Zn3MnO4 in Pmmm, no. 47 was studied in optB86b-vdW (remark: doubtful: it includes the strain energy of another functional's geometry), where its E_form equals -1.46 eV per atom.